DFT results

Within DFT (r2SCAN), CoPd3 (R-3m) is found to have a real part of the relative permittivity at 633 nm of -14 and an imaginary part of the relative permittivity at 633 nm of 22.
Within DFT (r2SCAN), tetragonal Ir4Co3Fe (I4/mmm, no. 139) is found to have a real part of the relative permittivity at 633 nm of -22 and an imaginary part of the relative permittivity at 633 nm of 40.
Within DFT (r2SCAN), orthorhombic ZnNi3Sr3 (Cmcm, no. 63) is found to have a real part of the relative permittivity at 633 nm of -2.9 and an imaginary part of the relative permittivity at 633 nm of 15.
Within DFT (r2SCAN), tetragonal GaIn4RhY (P4/mmm, no. 123) is found to have a real part of the relative permittivity at 633 nm of -4.2 and an imaginary part of the relative permittivity at 633 nm of 25.
hexagonal CuNiBa2As2 (P-6m2, no. 187) was studied in DFT (r2SCAN), where its real part of the relative permittivity at 633 nm equals 6.4 and its imaginary part of the relative permittivity at 633 nm equals 7.6.
Within DFT (r2SCAN), hexagonal Zn5Ce (P6/mmm, no. 191) is found to have a real part of the relative permittivity at 633 nm of -2.9 and an imaginary part of the relative permittivity at 633 nm of 24.
orthorhombic Zn2PtMg (Pnma, no. 62) was studied in DFT (r2SCAN), where its real part of the relative permittivity at 633 nm equals -11 and its imaginary part of the relative permittivity at 633 nm equals 18.
Within DFT (r2SCAN), tetragonal Ni2CaP2 (P4/nmm, no. 129) is found to have a real part of the relative permittivity at 633 nm of -4.7 and an imaginary part of the relative permittivity at 633 nm of 11.
trigonal Ga6Pt2Pd (P-3m1, no. 164) was studied in DFT (r2SCAN), where its real part of the relative permittivity at 633 nm equals -14 and its imaginary part of the relative permittivity at 633 nm equals 6.3.
Within DFT (r2SCAN), hexagonal Zn3PdNi2Zr3 (P-62m, no. 189) is found to have a real part of the relative permittivity at 633 nm of 6.3 and an imaginary part of the relative permittivity at 633 nm of 29.
orthorhombic Au3CuCa2 (Fmmm, no. 69) was studied in DFT (r2SCAN), where its real part of the relative permittivity at 633 nm equals -7.5 and its imaginary part of the relative permittivity at 633 nm equals 9.8.
hexagonal Ga2CuZr6 (P-62m, no. 189) was studied in DFT (r2SCAN), where its real part of the relative permittivity at 633 nm equals -0.74 and its imaginary part of the relative permittivity at 633 nm equals 23.
cubic GaRuNiCr (F-43m, no. 216) was studied in DFT (r2SCAN), where its real part of the relative permittivity at 633 nm equals 8.8 and its imaginary part of the relative permittivity at 633 nm equals 24.
Within DFT (r2SCAN), orthorhombic InCu3La4 (Pmm2, no. 25) is found to have a real part of the relative permittivity at 633 nm of -7.2 and an imaginary part of the relative permittivity at 633 nm of 20.
cubic AgCu4Ho (F-43m, no. 216) was studied in DFT (r2SCAN), where its real part of the relative permittivity at 633 nm equals -1.8 and its imaginary part of the relative permittivity at 633 nm equals 22.
Within DFT (r2SCAN), orthorhombic Cr2Zr (Cmcm, no. 63) is found to have a real part of the relative permittivity at 633 nm of 3.3 and an imaginary part of the relative permittivity at 633 nm of 25.
monoclinic In5Pt2Y4 (P2/m, no. 10) was studied in DFT (r2SCAN), where its real part of the relative permittivity at 633 nm equals -4.2 and its imaginary part of the relative permittivity at 633 nm equals 15.
Within DFT (r2SCAN), triclinic PdNb2Ta7 (P-1, no. 2) is found to have a real part of the relative permittivity at 633 nm of -9.5 and an imaginary part of the relative permittivity at 633 nm of 19.
Within DFT (r2SCAN), CoPt5Cu4 (P4/mmm) is found to have a real part of the relative permittivity at 633 nm of -13 and an imaginary part of the relative permittivity at 633 nm of 18.
AuSn4Te2Se (P2/m) was studied in r2SCAN+rVV10, where its real part of the relative permittivity at 633 nm equals -10 and its imaginary part of the relative permittivity at 633 nm equals 30.
BaAu10Sb (Pmmm) was studied in DFT (r2SCAN), where its real part of the relative permittivity at 633 nm equals -6.6 and its imaginary part of the relative permittivity at 633 nm equals 17.
Within DFT (r2SCAN), orthorhombic MnTiHf (Imma, no. 74) is found to have a real part of the relative permittivity at 633 nm of 2.3 and an imaginary part of the relative permittivity at 633 nm of 26.
LaRhAgGa2 (P4/nmm) was studied in DFT (r2SCAN), where its real part of the relative permittivity at 633 nm equals -7.1 and its imaginary part of the relative permittivity at 633 nm equals 16.
Within DFT (r2SCAN), Ca2Au4Zn5 (Fmmm) is found to have a real part of the relative permittivity at 633 nm of -8.2 and an imaginary part of the relative permittivity at 633 nm of 14.
Within DFT (r2SCAN), Ca3RhIn3Ge2 (P-62m) is found to have a real part of the relative permittivity at 633 nm of 6.5 and an imaginary part of the relative permittivity at 633 nm of 20.
trigonal Mo4Nb3Ti2 (P-3m1, no. 164) was studied in DFT (r2SCAN), where its real part of the relative permittivity at 633 nm equals -2.8 and its imaginary part of the relative permittivity at 633 nm equals 26.
Within r2SCAN+rVV10, orthorhombic In2SrAs (Amm2, no. 38) is found to have a real part of the relative permittivity at 633 nm of 1.8 and an imaginary part of the relative permittivity at 633 nm of 17.
V2PtC (R-3m) was studied in DFT (r2SCAN), where its real part of the relative permittivity at 633 nm equals -7.8 and its imaginary part of the relative permittivity at 633 nm equals 30.
Within DFT (r2SCAN), hexagonal AlNiHf (P-62m, no. 189) is found to have a real part of the relative permittivity at 633 nm of 8.0 and an imaginary part of the relative permittivity at 633 nm of 29.
tetragonal Sn2Ti4N (I4/mmm, no. 139) was studied in DFT (r2SCAN), where its real part of the relative permittivity at 633 nm equals 2.8 and its imaginary part of the relative permittivity at 633 nm equals 17.
tetragonal ZnHfGe (P4/nmm, no. 129) was studied in DFT (r2SCAN), where its real part of the relative permittivity at 633 nm equals 8.9 and its imaginary part of the relative permittivity at 633 nm equals 19.
Within r2SCAN+rVV10, AgGa2Se4 (P-42m) is found to have a real part of the relative permittivity at 633 nm of 4.2 and an imaginary part of the relative permittivity at 633 nm of 2.0.